Calculations on Ba2Sb2O5 (space group P21/m) with DFT (r2SCAN) yield a STH level depth of 0.92 eV and an E_ST (hole) of 0.22 eV.

Calculations on the (100) surface of YAu2 (space group I4/mmm) (slab: large) with DFT (r2SCAN) yield a DFT-r2SCAN adsorption energy of atomic oxygen of -2.05 eV.

Calculations on Cs2RbYCl6 (space group Fm-3m) with an estimate of Ce³⁺'s light (r2SCAN+U ΔSCF and a learned potential's force constants, scaled to measurement) yield an estimated Ce³⁺ 5d→4f emission energy of 3.54 eV.

With DFT (r2SCAN), we obtain for carbon in an interstitial position in AlRuO4 (space group P21/c) (remark: with the framework broken) a binding energy of an extra carbon atom to the host lattice of 1.02 eV.

With RPBE, we obtain for NaAu2Sb2(20-1) surface (space group C2/m) (remark: relaxed again to a volume 9% larger than its try's) a hydrogen adsorption energy calculated with the RPBE functional of 0.62 eV, a sulfur adsorption energy calculated with the RPBE functional of -0.17 eV and a difference in energy of adsorption (H minus S) at the GGA-RPBE level of 0.80 eV.

With r2SCANh, we obtain for LiNbWO6 (space group P-421m) a magnetization M of 0.00 Bohr magnetons per atom.

Calculations on the (100) surface plane of Ag16Ge7O20(CO4) (space group P1) with DFT (r2SCAN) yield a surface energy γ of 0.63 J/m^2.

Calculations on Cd4ZnTe5 (space group R3m) with r2SCAN+rVV10 yield a calculated density of 5.75 g/cm3, a ΔE vs. competing phases of 13 meV atom⁻¹ and a cohesive energy (E_coh) of 2.44 eV per atom.

Calculations on ordered Hf0.75Zr0.25O2 (space group P-1) with DFT (r2SCAN) yield an ε_∞ of 4.62, a frequency of the softest optical mode at the Brillouin-zone center of 88 cm-1 and a highest optical phonon frequency for q → 0 including the nonanalytic term of 804 cm-1.

Calculations on NiZnGa (space group P42/mmc) with DFT (r2SCAN) yield a bulk modulus B_0 of 119 GPa.

Calculations on PtCuAl4 (space group P4/mmm) with DFT (r2SCAN) yield a shear modulus of 51 GPa and a Young's modulus of 135 GPa.

Calculations on Y4AgSe3 (space group Cmmm) with DFT (r2SCAN) yield a shear modulus of 33 GPa and a Young's modulus of 86 GPa.

With DFT (r2SCAN), we obtain for LiMoSbO6 (space group Pna21) a STH level depth of 2.15 eV and an E_ST (hole) of 0.775 eV.

Calculations on Sb2F7(10-1) surface (space group P21/m) with r2SCAN+rVV10 yield a surface energy γ of 0.30 J/m^2.

Calculations on Sr16Ni15FeO48 (space group Cm) with r2SCAN+U yield a shear modulus of 50 GPa and a Young's modulus of 129 GPa.

With DFT (r2SCAN), we obtain for silver in an interstitial position in monoclinic Ga2Se3 (remark: may include the filling of a band) a binding energy of an extra silver atom to the host lattice of -1.26 eV.

Calculations on Y15CoO16(O2)8(010) surface (space group Cm) with DFT (r2SCAN) yield a surface energy γ of 1.28 J/m^2.

With r2SCAN+rVV10, we obtain for Hf3SnC (space group Cmcm) a magnetization M of 0.00 Bohr magnetons per atom.

Calculations on Os2TaAl (space group Fm-3m) with DFT (r2SCAN) yield a shear modulus of 163 GPa and a Young's modulus of 413 GPa.

With r2SCAN+rVV10, we obtain for Ba2SbH (space group P4/nmm) a DOS effective mass of electrons m_de of 0.43 mₑ, a hole density-of-states effective mass of 0.91 mₑ, a minimum energy separation to the next conduction band for states near the CBM of 0.00 eV, a minimum directional electron effective mass of 0.26 mₑ, an effective electron mass m_n* in the direction of largest mass of 1.62 mₑ and a splitting between the spin-up and spin-down conduction band minima of 0.00 eV.

Calculations on rock-salt MgO with r2SCAN+rVV10, without spin-orbit coupling, averaged at 300 K, over all directions yield a mean hole effective mass m_h* of 2.22 mₑ.

With r2SCAN+U, we obtain for ZnAl2O4 spinel a calculated density of 4.62 g/cm3 and a ΔE vs. competing phases of -66 meV atom⁻¹. In the lab, ZnAl2O4 (Fd-3m) shows a density of 4.6083 g/cm³ (gahnite, X-ray density).

With DFT (r2SCAN), we obtain for the (111) surface of Fe6Ga2B (space group Fm-3m) a surface energy γ of 1.80 J/m^2.

With DFT (r2SCAN), we obtain for ScZr2Sb (space group P42/mmc) a calculated density of 6.53 g/cm3, a ΔE vs. competing phases of 149 meV atom⁻¹, a cohesive energy (E_coh) of 4.97 eV per atom and a density of states at the Fermi energy of 0.95 per eV per atom.